Simulation summary

When a hexagonal Ti2SnN(11-20) slab [P63/mmc, #194] (6.3 Å film) is calculated with r2SCAN, the vacuum work function is 3.87 eV.
We ran r2SCAN on a rhombohedral Fe5Al2(10-11) slab [R-3m, #166] (10.2 Å film) and found that its vacuum work function is 4.14 eV.